When Cu substituting for Mn in ScMnPd6 (space group P4/mmm) (1 in 4) is calculated with SOGGA, the electronic DOS in a window of about ±0.4 eV centered on the Fermi energy is 0.880 states/eV per atom, the spin polarisation near the Fermi level is 1.74 %, the total magnetization of the cell is 12.72 μB and the maximum local spin moment is 3.897 μB.